First-principles data

formula, space group, method, result
Ba3Pt2Ga4, C2/m, r²SCAN, 4p-projected electron count per Ga site in the occupied bands 2.5; centre of gravity of the occupied Ga 4p states with respect to the Fermi energy -2.31 eV
Sc8As3Se4S, R-3m, r²SCAN, 3d-projected electron count per Sc site in the occupied bands 1.9; centre of gravity of the occupied Sc 3d states with respect to the Fermi energy -3.30 eV; 4s-projected electron count per As site in the occupied bands 1.6; centre of gravity of the occupied As 4s states with respect to the Fermi energy -11.78 eV; 4p-projected electron count per As site in the occupied bands 4.1; centre of gravity of the occupied As 4p states with respect to the Fermi energy -3.60 eV
Rh2InSi2, I4/mmm, r²SCAN, 4d-projected electron count per Rh site in the occupied bands 8.4; centre of gravity of the occupied Rh 4d states with respect to the Fermi energy -3.69 eV; 5s-projected electron count per In site in the occupied bands 1.2; centre of gravity of the occupied In 5s states with respect to the Fermi energy -6.15 eV; 5p-projected electron count per In site in the occupied bands 2.1; centre of gravity of the occupied In 5p states with respect to the Fermi energy -3.43 eV
Ca2PtCu3Ga4, P-4m2, r²SCAN, 4p-projected electron count per Ga site in the occupied bands 2.6; centre of gravity of the occupied Ga 4p states with respect to the Fermi energy -2.86 eV
RbInMo2O8, P-3m1, r²SCAN, 4p-projected electron count per Rb site in the occupied bands 6.0; occupied Rb 4p band centre relative to the VBM -7.85 eV; 5s-projected electron count per In site in the occupied bands 0.5; occupied In 5s band centre relative to the VBM -5.38 eV; 5p-projected electron count per In site in the occupied bands 0.7; occupied In 5p band centre relative to the VBM -3.60 eV
hexagonal Zn2CuRh3Mg3, P-62m, r²SCAN, 4d-projected electron count per Rh site in the occupied bands 8.8; centre of gravity of the occupied Rh 4d states with respect to the Fermi energy -1.93 eV; 3d-projected electron count per Cu site in the occupied bands 9.9; centre of gravity of the occupied Cu 3d states with respect to the Fermi energy -3.10 eV; 3d-projected electron count per Zn site in the occupied bands 10; centre of gravity of the occupied Zn 3d states with respect to the Fermi energy -7.11 eV
cubic PaCs2At6, Fm-3m, r2SCAN+rVV10, 5p-projected electron count per Cs site in the occupied bands 6.0; occupied Cs 5p band centre relative to the VBM -9.04 eV; 6d-projected electron count per Pa site in the occupied bands 2.5; occupied Pa 6d band centre relative to the VBM -3.74 eV; 5f-projected electron count per Pa site in the occupied bands 1.9; occupied Pa 5f band centre relative to the VBM -0.78 eV
orthorhombic Sr2RbSbO5, Immm, r²SCAN, 2p-projected electron count per O site in the occupied bands 5.2; occupied O 2p band centre relative to the VBM -1.62 eV
monoclinic CuTlPS3, P2_1/c, r²SCAN, 6s-projected electron count per Tl site in the occupied bands 1.9; occupied Tl 6s band centre relative to the VBM -4.40 eV; 6p-projected electron count per Tl site in the occupied bands 0.9; 3d-projected electron count per Cu site in the occupied bands 9.7; occupied Cu 3d band centre relative to the VBM -1.37 eV; 3p-projected electron count per P site in the occupied bands 2.9
orthorhombic GdSr2O4, Pbam, r²SCAN, 5d-projected electron count per Gd site in the occupied bands 1.3; centre of gravity of the occupied Gd 5d states with respect to the Fermi energy -2.07 eV; 4f-projected electron count per Gd site in the occupied bands 7.0; centre of gravity of the occupied Gd 4f states with respect to the Fermi energy -2.50 eV; 2p-projected electron count per O site in the occupied bands 5.0; centre of gravity of the occupied O 2p states with respect to the Fermi energy -1.57 eV
orthorhombic Ga3YCa, Cmcm, r²SCAN, 4d-projected electron count per Y site in the occupied bands 1.9; centre of gravity of the occupied Y 4d states with respect to the Fermi energy -1.66 eV; 4s-projected electron count per Ga site in the occupied bands 1.1; centre of gravity of the occupied Ga 4s states with respect to the Fermi energy -6.55 eV; 4p-projected electron count per Ga site in the occupied bands 2.6; centre of gravity of the occupied Ga 4p states with respect to the Fermi energy -2.16 eV
orthorhombic Ga6AuRu5, Immm, r²SCAN, 4p-projected electron count per Ga site in the occupied bands 2.0; centre of gravity of the occupied Ga 4p states with respect to the Fermi energy -4.26 eV